Computed values

According to r²SCAN, AlB2-type manganese diboride has a 298 K rms displacement ⟨u_c²⟩^(1/2) of manganese atoms of 0.062 Å, an rms thermal displacement of Mn atoms normal to the c axis at 298 K of 0.061 Å, a 298 K rms displacement ⟨u_c²⟩^(1/2) of boron atoms of 0.069 Å and an rms thermal displacement of B atoms normal to the c axis at 298 K of 0.057 Å.
According to r²SCAN, MgB2C2 in Cmce has an rms displacement of Mg along the a axis at 298 K of 0.087 Å, an RMS atomic displacement (Mg, b axis, 298 K) of 0.080 Å, a 298 K rms displacement ⟨u_c²⟩^(1/2) of magnesium atoms of 0.071 Å, an rms displacement of B along the a axis at 298 K of 0.055 Å, an RMS atomic displacement (B, b axis, 298 K) of 0.054 Å and a 298 K rms displacement ⟨u_c²⟩^(1/2) of boron atoms of 0.074 Å.